Computed values

compound; space group; case; functional; shortest P-Co interatomic distance [Å]; shortest P-Si interatomic distance [Å]; d(P–V_Co) with the vacancy at the nearest ideal Co site [Å]
CoSi2 (cobalt disilicide); #225; P_i center, lowest-energy P defect, P replaces Co by kick-out, CN = 1 Co + 8 Si, off-lattice displacement of host Co; r²SCAN; 2.12; 2.37; 0.19